compound & symmetry & method & net moment [μB/atom] \\
\hline
trigonal Al₄Sb₂O₉ & #147 & DFT-r2SCAN & 0.0 \\